Simulation summary

2H graphite (C), neutral C_i, 36-atom cell
functional: rev-vdW-DF2
theoretical electronic gap between occupied and empty levels: 0.000 eV